Calculations on ordered Zn0.25Cd0.5Hg0.25S0.75Se0.25 in Pm with vdW-DF3-opt2 yield a heat of formation of -0.6 eV per atom.
Calculations on BaNiO3 in Pm-3m with PBEsol (remark: doubtful) yield a spin polarization near the Fermi level of -41.65 %.